Simulation summary

## monoclinic HfO2 (space group P21/c), Zr on Hf's site next to interstitial H, charge +1, atom: Hf with 7 O at 2.07 to 2.18 Å and 1 H at 2.35 Å, 2.4 Å from the defect
PBEsol ΔSCF on r2SCAN geometries results
remark: such values missed their lab check, which had only other elements; the frozen core may make Hf's shifts 10 to 20% too large
Hf 4f core-level shift (CLS) referenced to the ideal bulk crystal: 0.34 eV

## HfSiO4 (space group I41/amd), N on O's site next to a vacancy of O, charge +1, atom: Hf with 6 O at 2.03 to 2.27 Å and 1 N at 2.15 Å, 2.2 Å from the defect
PBEsol ΔSCF on r2SCAN geometries results
remark: such values missed their lab check, which had only other elements; the frozen core may make Hf's shifts 10 to 20% too large
Hf 4f core-level shift (CLS) referenced to the ideal bulk crystal: 0.02 eV